Ni₂SbAs₃ (Pm, No. 6), 121Sb Mössbauer spectroscopy
functional: DFT (r2SCAN)
isomer shift at Sb nuclei (InSb standard): -0.82 mm/s
quadrupole coupling eQV_zz at the Sb site: -4.23 mm/s
V_zz at the Sb nucleus: 9.66 ×10²¹ V/m²
Sb quadrupolar asymmetry parameter η_Q: 0.92